Calculated properties

## Na2CoSe2 (#72)
r²SCAN+rVV10 results
ΔEf: -0.88 eV per atom

## CsNaO (P4/nmm)
hybrid DFT (HSE06) results
ΔEf: -1.02 eV per atom